* η2-CuAl(100), 4.0 Å film: PBE density of states within about 0.2 eV of the Fermi level 0.471 states/eV per atom
* NbS₂ in P6₃/mmc, no. 194, neutral Hᵢ defect, 24-atom cell: PBE+D3(BJ) (remark: doubtful) density of states within about 0.4 eV of the Fermi level 0.562 states/eV per atom
* palmierite-type Sr₃P₂O₈, neutral V_{P} defect, 52-atom cell, from the pure elements: PBEsol+D3 (remark: doubtful: it includes the strain energy of another functional's geometry) defect formation energy 12.54 eV
* arsenopyrite FeAsS: PBE (remark: doubtful) calculated smallest direct gap 0.842 eV [observed: band gap 0.78 eV]